crystal, case, method, remark, result
P63mc 4H-SiC with 2.08% P occupancy of the C sublattice (1.0×10²¹ cm⁻³), "periodic array of neutral dopants, site beside 4 Si (hexagonal), at the undoped r2SCAN lattice, site symmetry 3m, no spin-orbit coupling", LAK on r2SCAN geometries, "the same calculation in HSE06 missed its lab check; another form is close in energy, and other methods may prefer it", rigid-band electron optical effective mass of the undoped host at equal carrier density 0.443 m_e; bare plasma energy for the same number of electrons in the rigid bands of the undoped host 1.77 eV
3C-SiC (F-43m) with Sb on 3.12% of the C sites (1.5×10²¹ cm⁻³), "periodic array of neutral dopants, at the undoped r2SCAN lattice, no spin-orbit coupling", r²SCAN, the same calculation in HSE06 missed its lab check, rigid-band electron optical effective mass of the undoped host at equal carrier density 0.372 m_e; bare plasma energy for the same number of electrons in the rigid bands of the undoped host 2.37 eV
heavily doped SiGe (F-43m) with 3.7% substitution of Ge by In ([In] = 8.7×10²⁰ cm⁻³), "ordered alloy, periodic array of neutral dopants, at the undoped r2SCAN lattice, no spin-orbit coupling", TASK on r2SCAN geometries, the same calculation in HSE06 missed its lab check, "optical effective mass m*_opt (undoped host, rigid bands, same hole concentration) 0.301 m_e; rigid-band unscreened plasma energy of the pristine host at equal hole density 1.99 eV"
heavily doped SiGe (F-43m) with 3.7% substitution of Ge by B ([B] = 8.7×10²⁰ cm⁻³), "ordered alloy, periodic array of neutral dopants, at the undoped r2SCAN lattice, no spin-orbit coupling", HSE06 on r2SCAN geometries, this method missed its lab check, "optical effective mass m*_opt (undoped host, rigid bands, same hole concentration) 0.329 m_e; rigid-band unscreened plasma energy of the pristine host at equal hole density 1.91 eV"